Simulation summary

Within HSE06, a (101)-oriented surface of tetragonal PdAgSn4 (P4/mmm, No. 123) (15.1 Å film) is found to have a WF of 4.21 eV.

Within r²SCAN, a (010)-oriented surface of orthorhombic ScNbP (Pnma, No. 62) (10.6 Å film) is found to have a WF of 3.66 eV.

A (101)-oriented surface of tetragonal CaRhAsF (P4/nmm, No. 129) (10.8 Å film) was studied in r²SCAN, where its WF equals 4.03 eV.

A (110)-oriented surface of tetragonal MoCu (P4/mmm, No. 123) (9.0 Å film) was studied in r²SCAN, where its WF equals 4.28 eV.

Within HSE06, a (10-10)-oriented surface of trigonal LaScNi2Ga2 (P-3m1, No. 164) (3.7 Å film) is found to have a WF of 4.26 eV.

A (100)-oriented surface of tetragonal Hf2CrSi2 (P4/mbm, No. 127) (9.6 Å film) was studied in HSE06 (remark: doubtful), where its WF equals 3.67 eV.

A (101)-oriented surface of tetragonal Ir5InGa4 (P4/mmm, No. 123) (11.8 Å film) was studied in PBEsol, where its WF equals 4.37 eV.

A (101)-oriented surface of tetragonal MoPt (P4/mmm, No. 123) (11.3 Å film) was studied in r2SCAN+SOC, where its WF equals 5.08 eV.

The (110) surface of K2NaZnF6 (Fm-3m) (5.9 Å film) was studied in BEEF-vdW, where its WF equals 7.68 eV.

Within optPBE-vdW, the (10-10) surface of Ti2Ge (P-62m) (17.9 Å film) is found to have a WF of 4.10 eV.

A (010)-oriented surface of orthorhombic V5Cu (Cmmm, No. 65) (18.0 Å film) was studied in HISS, where its WF equals 4.49 eV.

Within r2SCAN+D3(BJ)-ATM, a (010)-oriented surface of monoclinic PtCu2Al (C2/m, No. 12) (8.3 Å film) is found to have a WF of 4.42 eV.